Relaxed structures from a DFT study of interstitial O at the Ga core of the Lomer edge dislocation in GaAs (F-43m)

They can include metastable forms and reference structures, such as a clean host or a free molecule. Learned potentials proposed many of the starting structures, and made any amorphous part.

The defect in the dipole's cell (As280Ga280O), relaxed in r2SCAN:
561
Lattice="19.9079 -20.1493 -2.0116 19.9108 20.1493 1.9971 0 0 16.0337" pbc="T T T"
Ga 19.946 -18.009 -0.011
As 22.056 -16.581 -0.011
As 18.07 -16.513 -0.007
Ga 20.441 -12.256 -0.009
Ga 24.434 -12.294 -0.013
Ga 16.544 -12.142 -0.006
Ga 12.631 -11.978 -0.005
As 26.512 -10.888 -0.011
As 18.534 -10.759 -0.007
As 22.456 -10.82 -0.01
As 10.615 -10.673 -0.004
As 14.637 -10.677 -0.006
Ga 8.633 -6.676 -0.003
Ga 12.591 -6.664 -0.005
Ga 16.499 -6.568 -0.006
Ga 20.368 -6.479 -0.008
Ga 24.377 -6.472 -0.01
Ga 28.466 -6.38 -0.011
Ga 32.577 -6.378 -0.012
As 10.606 -5.349 -0.004
As 6.722 -5.232 -0.003
As 14.506 -5.227 -0.005
As 18.355 -5.04 -0.008
As 22.318 -5.03 -0.009
As 26.354 -4.977 -0.011
As 34.685 -4.977 -0.012
As 30.52 -4.855 -0.011
Ga 9.473 -1.297 -0.004
Ga 11.89 -1.282 -0.004
Ga 5.261 -0.967 -0.002
Ga 1.426 -0.765 0
Ga 15.682 -0.819 -0.007
Ga 19.695 -0.745 -0.008
Ga 23.728 -0.7 -0.009
Ga 37.277 -0.703 -0.014
Ga 27.817 -0.62 -0.01
Ga 33.214 -0.623 -0.012
As 19.549 -19.408 1.995
Ga 22.26 -15.151 1.988
Ga 18.29 -15.096 1.996
As 20.331 -13.679 1.995
As 24.352 -13.749 1.99
As 16.475 -13.519 1.998
Ga 18.532 -9.365 1.997
Ga 22.455 -9.373 1.994
Ga 26.5 -9.397 1.993
Ga 30.524 -9.4 1.995
Ga 10.615 -9.33 2
Ga 14.624 -9.33 1.997
As 8.606 -8.016 2.001
As 12.621 -8.011 1.997
As 16.58 -7.936 1.998
As 20.472 -7.904 1.996
As 24.463 -7.933 1.994
As 28.509 -7.876 1.994
Ga 10.594 -4.015 2.002
Ga 6.83 -3.869 1.995
Ga 14.397 -3.876 2.006
Ga 18.161 -3.627 1.996
Ga 22.131 -3.599 1.995
Ga 26.219 -3.521 1.994
Ga 34.817 -3.523 1.993
Ga 30.52 -3.361 1.993
As 8.764 -2.486 2.003
As 12.449 -2.532 2.016
As 5.058 -2.277 2.044
As 16.111 -2.215 1.997
As 20.05 -2.15 1.997
As 24.058 -2.119 1.995
As 36.971 -2.123 1.992
As 28.22 -2.024 1.994
As 32.816 -2.025 1.993
Ga 13.079 1.916 2.008
Ga 4.054 2.051 1.977
Ga 17.19 2.099 1.997
Ga 21.196 2.145 1.996
Ga 25.13 2.205 1.996
Ga 35.918 2.204 1.99
Ga 28.79 2.684 1.995
Ga 32.257 2.681 1.992
As 10.702 3.198 2.037
As 6.265 3.431 1.988
As 15.01 3.475 2
As 19.105 3.586 1.998
As 23.07 3.637 1.996
As 26.768 3.935 1.995
As 34.279 3.933 1.992
As 30.524 4.279 1.993
Ga 8.605 7.719 2.003
Ga 12.644 7.736 2.004
Ga 16.713 7.867 1.999
Ga 20.704 7.9 1.997
Ga 24.597 8.009 1.995
Ga 28.511 8.172 1.994
As 10.618 9.247 2.001
As 14.638 9.275 2
As 18.689 9.336 1.998
As 22.611 9.397 1.995
As 26.503 9.472 1.995
Ga 24.633 13.584 1.995
Ga 16.756 13.678 1.999
Ga 20.759 13.663 1.997
As 18.81 15.115 1.997
As 22.765 15.098 1.996
Ga 8.356 2.04 2.071
Ga 19.948 -18.006 3.999
As 22.043 -16.57 3.998
As 18.072 -16.514 4
Ga 20.441 -12.256 3.999
Ga 24.434 -12.293 3.995
Ga 16.544 -12.141 4.002
Ga 12.631 -11.977 4.003
As 26.51 -10.886 3.998
As 18.534 -10.758 4.002
As 22.455 -10.82 3.997
As 10.616 -10.672 4.004
As 14.637 -10.676 4.002
Ga 8.632 -6.677 4.007
Ga 12.594 -6.669 4.001
Ga 16.503 -6.571 4.005
Ga 20.369 -6.48 4
Ga 24.377 -6.472 3.998
Ga 28.465 -6.379 3.998
Ga 32.577 -6.378 3.998
As 10.609 -5.356 4.003
As 6.729 -5.224 4.005
As 14.51 -5.232 4.009
As 18.357 -5.04 4.001
As 22.318 -5.03 4
As 26.354 -4.976 3.998
As 34.686 -4.977 3.997
As 30.52 -4.855 3.997
Ga 9.405 -1.22 4.008
Ga 11.839 -1.237 4.004
Ga 1.529 -0.754 4.004
Ga 5.551 -0.816 3.995
Ga 15.683 -0.824 4.003
Ga 19.694 -0.744 4.001
Ga 23.729 -0.7 3.999
Ga 37.317 -0.701 3.993
Ga 27.818 -0.621 3.998
Ga 33.228 -0.621 3.996
As 13.489 0.53 4.008
As 7.768 0.553 3.984
As 3.669 0.687 4.005
As 17.559 0.694 4.001
As 21.588 0.744 4
As 25.623 0.816 4
As 35.425 0.817 3.994
As 29.28 1.344 3.997
As 31.767 1.344 3.997
Ga 10.655 4.689 4.039
Ga 6.404 4.888 3.988
Ga 14.842 4.916 4.008
Ga 18.89 5.009 4.002
Ga 22.853 5.053 4.001
Ga 26.68 5.307 3.999
Ga 34.372 5.306 3.996
Ga 30.526 5.578 3.997
As 8.583 6.214 4.006
As 12.678 6.246 4.018
As 16.802 6.416 4.004
As 20.817 6.478 4.002
As 24.666 6.632 3.999
As 28.517 6.838 3.998
As 32.536 6.838 3.996
Ga 14.643 10.761 4.006
Ga 18.684 10.779 4.003
Ga 22.609 10.789 4.001
Ga 26.514 10.817 3.999
As 16.676 12.221 4.004
As 20.664 12.244 4.003
As 24.562 12.216 4
As 12.628 12.275 4.005
Ga 18.986 16.541 4.006
Ga 22.932 16.486 4.021
As 21.056 17.98 4.007
As 19.552 -19.406 6.005
Ga 18.29 -15.098 6.005
Ga 22.257 -15.149 6.004
As 20.329 -13.678 6.004
As 24.346 -13.742 6.003
As 16.475 -13.519 6.006
Ga 18.533 -9.366 6.007
Ga 22.456 -9.375 6.003
Ga 26.498 -9.396 6.002
Ga 30.522 -9.399 6.002
Ga 10.616 -9.33 6.009
Ga 14.624 -9.33 6.006
As 8.607 -8.017 6.011
As 12.622 -8.011 6.006
As 16.581 -7.938 6.009
As 20.473 -7.905 6.004
As 24.463 -7.932 6.003
As 28.509 -7.876 6.002
Ga 10.615 -4.025 6.008
Ga 6.848 -3.86 6.008
Ga 14.389 -3.863 6.008
Ga 18.163 -3.628 6.005
Ga 22.131 -3.599 6.004
Ga 26.22 -3.521 6.002
Ga 34.827 -3.52 6
Ga 30.523 -3.361 6.001
As 8.792 -2.505 6.005
As 12.442 -2.512 6.009
As 5.126 -2.21 6.005
As 16.114 -2.214 6.007
As 20.05 -2.15 6.005
As 24.059 -2.119 6.004
As 36.989 -2.119 5.999
As 28.222 -2.024 6.002
As 32.825 -2.024 6.001
Ga 8.178 1.909 6.006
Ga 13.05 1.918 6.009
Ga 4.053 2.094 6.009
Ga 17.183 2.098 6.005
Ga 21.193 2.145 6.004
Ga 25.13 2.205 6.004
Ga 35.922 2.205 5.998
Ga 28.792 2.682 6.002
Ga 32.258 2.682 6.001
As 10.625 3.119 6.008
As 6.239 3.466 6.009
As 14.996 3.469 6.008
As 19.1 3.584 6.006
As 23.069 3.636 6.005
As 26.77 3.933 6.002
As 34.281 3.932 6
As 30.525 4.278 6.001
Ga 8.599 7.719 6.01
Ga 12.645 7.739 6.018
Ga 16.713 7.868 6.009
Ga 20.704 7.9 6.006
Ga 24.598 8.009 6.004
Ga 28.512 8.172 6.002
As 10.616 9.246 6.01
As 14.639 9.277 6.013
As 18.69 9.336 6.008
As 22.611 9.396 6.005
As 26.504 9.472 6.003
Ga 24.642 13.587 6.003
Ga 16.758 13.68 6.009
Ga 20.757 13.659 6.014
As 18.812 15.115 6.01
As 22.765 15.089 6.021
Ga 19.948 -18.006 8.011
As 22.043 -16.57 8.011
As 18.072 -16.513 8.01
Ga 20.442 -12.257 8.01
Ga 24.434 -12.293 8.011
Ga 16.543 -12.141 8.01
Ga 12.631 -11.978 8.011
As 26.51 -10.886 8.006
As 18.535 -10.76 8.01
As 22.456 -10.82 8.009
As 10.616 -10.673 8.012
As 14.637 -10.676 8.011
Ga 8.634 -6.673 8.014
Ga 12.597 -6.671 8.012
Ga 16.499 -6.566 8.011
Ga 20.37 -6.481 8.009
Ga 24.378 -6.472 8.007
Ga 28.467 -6.379 8.006
Ga 32.58 -6.377 8.005
As 10.614 -5.357 8.013
As 6.73 -5.22 8.014
As 14.506 -5.224 8.012
As 18.357 -5.04 8.009
As 22.319 -5.03 8.008
As 26.355 -4.976 8.006
As 34.692 -4.975 8.004
As 30.523 -4.855 8.005
Ga 9.401 -1.234 8.012
Ga 11.835 -1.236 8.013
Ga 5.554 -0.824 8.015
Ga 15.679 -0.821 8.01
Ga 1.539 -0.743 8.016
Ga 19.693 -0.744 8.009
Ga 23.728 -0.7 8.008
Ga 37.322 -0.699 8.003
Ga 27.819 -0.621 8.006
Ga 33.231 -0.62 8.004
As 7.752 0.532 8.014
As 13.483 0.533 8.011
As 3.677 0.692 8.016
As 17.557 0.695 8.009
As 21.587 0.744 8.008
As 25.623 0.816 8.008
As 35.428 0.817 8.003
As 29.281 1.344 8.006
As 31.768 1.344 8.005
Ga 10.623 4.639 8.012
Ga 6.403 4.908 8.014
Ga 14.833 4.914 8.011
Ga 18.886 5.008 8.01
Ga 22.852 5.053 8.009
Ga 26.68 5.306 8.006
Ga 34.372 5.306 8.004
Ga 30.526 5.578 8.005
As 8.583 6.213 8.013
As 12.657 6.223 8.012
As 16.797 6.412 8.01
As 20.815 6.476 8.009
As 24.666 6.63 8.007
As 28.517 6.838 8.006
As 32.536 6.837 8.004
Ga 14.646 10.767 8.013
Ga 18.685 10.779 8.014
Ga 22.613 10.79 8.009
Ga 26.516 10.816 8.008
As 16.68 12.223 8.013
As 20.666 12.242 8.016
As 24.565 12.218 8.008
As 12.628 12.276 8.013
Ga 22.982 16.526 8.008
Ga 19.009 16.552 8.01
As 21.091 17.998 8.01
As 19.549 -19.408 10.015
Ga 22.26 -15.151 10.02
Ga 18.29 -15.096 10.014
As 20.331 -13.68 10.014
As 24.352 -13.749 10.016
As 16.475 -13.518 10.015
Ga 18.533 -9.366 10.014
Ga 22.456 -9.373 10.013
Ga 26.5 -9.398 10.011
Ga 30.525 -9.4 10.007
Ga 10.616 -9.331 10.016
Ga 14.624 -9.33 10.016
As 8.607 -8.017 10.016
As 12.622 -8.012 10.017
As 16.581 -7.938 10.013
As 20.472 -7.904 10.013
As 24.464 -7.933 10.011
As 28.51 -7.877 10.01
Ga 10.615 -4.024 10.017
Ga 6.848 -3.86 10.019
Ga 14.389 -3.863 10.015
Ga 18.162 -3.627 10.013
Ga 22.131 -3.599 10.012
Ga 26.22 -3.521 10.011
Ga 34.827 -3.52 10.009
Ga 30.523 -3.361 10.01
As 8.792 -2.504 10.019
As 12.442 -2.512 10.016
As 5.126 -2.21 10.025
As 16.113 -2.214 10.013
As 20.05 -2.15 10.013
As 24.059 -2.119 10.012
As 36.989 -2.119 10.007
As 28.222 -2.024 10.011
As 32.825 -2.024 10.008
Ga 8.178 1.908 10.022
Ga 13.05 1.918 10.013
Ga 4.053 2.094 10.023
Ga 17.182 2.098 10.013
Ga 21.194 2.145 10.013
Ga 25.13 2.205 10.012
Ga 35.922 2.205 10.007
Ga 28.792 2.682 10.01
Ga 32.258 2.682 10.009
As 10.625 3.119 10.017
As 6.238 3.466 10.02
As 14.996 3.469 10.014
As 19.1 3.584 10.014
As 23.069 3.636 10.013
As 26.77 3.933 10.011
As 34.281 3.933 10.009
As 30.525 4.278 10.01
Ga 8.599 7.718 10.017
Ga 12.645 7.738 10.006
Ga 16.711 7.865 10.013
Ga 20.705 7.899 10.013
Ga 24.598 8.007 10.011
Ga 28.512 8.171 10.01
As 10.616 9.245 10.015
As 14.638 9.276 10.011
As 18.688 9.332 10.014
As 22.612 9.396 10.012
As 26.504 9.47 10.011
Ga 24.647 13.588 10.012
Ga 16.765 13.683 10.016
Ga 20.775 13.675 10.014
As 18.823 15.122 10.015
As 22.789 15.114 10.013
Ga 19.946 -18.009 12.021
As 22.056 -16.581 12.02
As 18.07 -16.513 12.016
Ga 20.441 -12.256 12.018
Ga 24.435 -12.294 12.019
Ga 16.544 -12.141 12.019
Ga 12.631 -11.978 12.02
As 26.512 -10.888 12.015
As 18.534 -10.758 12.019
As 22.456 -10.82 12.017
As 10.616 -10.672 12.021
As 14.637 -10.676 12.02
Ga 8.632 -6.677 12.02
Ga 12.594 -6.669 12.022
Ga 16.503 -6.571 12.016
Ga 20.369 -6.479 12.017
Ga 24.378 -6.472 12.015
Ga 28.466 -6.38 12.014
Ga 32.577 -6.379 12.012
As 10.609 -5.355 12.023
As 6.729 -5.224 12.022
As 14.51 -5.232 12.014
As 18.356 -5.04 12.018
As 22.319 -5.03 12.016
As 26.355 -4.977 12.015
As 34.686 -4.978 12.011
As 30.521 -4.856 12.013
Ga 9.405 -1.22 12.016
Ga 11.839 -1.237 12.021
Ga 1.529 -0.754 12.028
Ga 5.551 -0.816 12.035
Ga 15.683 -0.824 12.018
Ga 19.694 -0.744 12.017
Ga 23.729 -0.7 12.016
Ga 37.317 -0.701 12.013
Ga 27.818 -0.621 12.015
Ga 33.228 -0.621 12.013
As 13.489 0.53 12.014
As 7.767 0.553 12.045
As 3.669 0.687 12.027
As 17.558 0.694 12.017
As 21.588 0.744 12.017
As 25.623 0.816 12.017
As 35.425 0.817 12.011
As 29.28 1.344 12.015
As 31.767 1.345 12.013
Ga 10.655 4.689 11.986
Ga 6.404 4.888 12.041
Ga 14.841 4.915 12.014
Ga 18.89 5.008 12.017
Ga 22.853 5.053 12.017
Ga 26.68 5.307 12.014
Ga 34.372 5.306 12.013
Ga 30.527 5.578 12.014
As 8.583 6.214 12.02
As 12.678 6.245 12.007
As 16.802 6.414 12.018
As 20.817 6.477 12.017
As 24.666 6.631 12.016
As 28.517 6.838 12.015
As 32.536 6.838 12.013
Ga 14.643 10.761 12.017
Ga 18.684 10.778 12.015
Ga 22.613 10.79 12.016
Ga 26.515 10.816 12.015
As 16.677 12.22 12.017
As 20.665 12.241 12.01
As 24.565 12.218 12.015
As 12.629 12.275 12.019
Ga 22.982 16.526 12.018
Ga 19.009 16.551 12.019
As 21.091 17.998 12.016
As 19.478 -19.404 14.022
Ga 22.261 -15.153 14.021
Ga 18.291 -15.098 14.022
As 24.355 -13.752 14.02
As 20.332 -13.681 14.021
As 16.476 -13.52 14.023
Ga 18.531 -9.365 14.023
Ga 22.455 -9.373 14.02
Ga 26.5 -9.398 14.019
Ga 30.525 -9.4 14.018
Ga 10.615 -9.33 14.025
Ga 14.624 -9.329 14.024
As 8.606 -8.016 14.026
As 12.621 -8.011 14.026
As 16.58 -7.936 14.023
As 20.472 -7.904 14.021
As 24.464 -7.933 14.019
As 28.51 -7.876 14.018
Ga 10.594 -4.015 14.024
Ga 6.83 -3.869 14.032
Ga 14.397 -3.876 14.017
Ga 18.161 -3.626 14.022
Ga 22.131 -3.599 14.02
Ga 26.219 -3.521 14.019
Ga 34.817 -3.523 14.016
Ga 30.52 -3.362 14.017
As 8.764 -2.486 14.022
As 12.449 -2.532 14.01
As 5.057 -2.277 13.986
As 16.111 -2.215 14.023
As 20.05 -2.15 14.022
As 24.058 -2.119 14.02
As 36.971 -2.124 14.014
As 28.22 -2.024 14.019
As 32.816 -2.025 14.016
Ga 13.079 1.916 14.014
Ga 8.356 2.041 13.957
Ga 17.19 2.098 14.021
Ga 21.196 2.145 14.021
Ga 25.13 2.205 14.021
Ga 35.918 2.204 14.016
Ga 28.79 2.684 14.018
Ga 32.257 2.681 14.018
As 10.702 3.198 13.989
As 6.265 3.431 14.041
As 15.009 3.475 14.022
As 19.105 3.585 14.022
As 23.07 3.637 14.021
As 26.768 3.934 14.019
As 34.279 3.933 14.017
As 30.524 4.278 14.018
Ga 8.605 7.719 14.024
Ga 12.643 7.736 14.02
Ga 16.713 7.867 14.022
Ga 20.705 7.9 14.021
Ga 24.598 8.008 14.02
Ga 28.512 8.172 14.019
As 10.619 9.247 14.024
As 14.638 9.274 14.022
As 18.69 9.336 14.021
As 22.611 9.396 14.02
As 26.504 9.472 14.02
Ga 24.642 13.587 14.02
Ga 16.757 13.677 14.021
Ga 20.757 13.658 14.013
As 18.811 15.114 14.018
As 22.764 15.089 14.004
Ga 4.054 2.05 14.055
O 6.497 0.397 16.029
As 13.486 0.534 16.028
As 3.499 0.655 16.033
As 17.561 0.694 16.026
As 21.588 0.744 16.025
As 8.228 0.758 16.031
As 25.622 0.817 16.025
As 35.397 0.82 16.019
As 29.275 1.347 16.023
As 31.759 1.344 16.022
Ga 10.648 4.682 16.03
Ga 6.414 4.891 16.031
Ga 14.843 4.915 16.028
Ga 18.89 5.008 16.026
Ga 22.853 5.053 16.025
Ga 26.68 5.307 16.023
Ga 34.372 5.306 16.021
Ga 30.526 5.578 16.022
As 8.587 6.217 16.03
As 12.676 6.239 16.029
As 16.803 6.416 16.027
As 20.817 6.478 16.026
As 24.666 6.632 16.024
As 28.517 6.838 16.023
As 32.536 6.838 16.021
Ga 14.643 10.761 16.028
Ga 18.684 10.779 16.026
Ga 22.609 10.789 16.024
Ga 26.514 10.817 16.024
As 16.676 12.22 16.027
As 20.664 12.244 16.024
As 24.562 12.216 16.023
As 12.628 12.275 16.029
Ga 18.986 16.541 16.022
Ga 22.932 16.485 16.005
As 21.055 17.98 16.02
